DFT results

Within PBE+D3(BJ), AlGaO₃ (Cm) (-0.5% (001) biaxial strain) is found to have an electron effective mass m* of 0.31 m_e.
HfSSe₃V (P3m1) (+2% uniaxial deformation along [112̄0]) was studied in LDA, where its average DOS within approximately ±0.2 eV of the Fermi level equals 0.374 states/eV per atom, its spin polarization P close to the Fermi level equals 44.52 % and its largest local spin magnetic moment μ_spin equals 1.002 μ_B.
Within GGA-PBE, Zn4WO7 (F-43m) (+1% biaxial strain in the (111) plane) (remark: doubtful: it includes the strain energy of another functional's geometry) is found to have a strain energy per atom of -9.318 meV/atom.
Within EAM (force field), Al₅Ti₂W (Pmm2) (+1% (001) biaxial strain) is found to have an average volume per atom of 17.3 Å^3/atom.
Within GGA-PBEsol, GeSi5N8 (I-4) (+0.8% biaxial strain in the (001) plane) is found to have an average volume per atom of 9.9 Å^3/atom.
Within PET-OMAD-S (machine-learned potential), Ba₂O₆TiZr (P4/mmm) (under 4.5 GPa pressure) is found to have an average volume per atom of 13.3 Å^3/atom.
Within HSE06@PBE, HfZr2SnS8 (I-4) (at 1 GPa) is found to have a computed E_gap of 1.90 eV.
Within SevenNet-l3i5 (machine-learned potential), yttrium niobate (P2/c) (-2% (010) biaxial strain) is found to have a strain energy per atom of 9.500 meV/atom and a mean in-plane stress σ∥ (positive = tensile) of -6.112 GPa.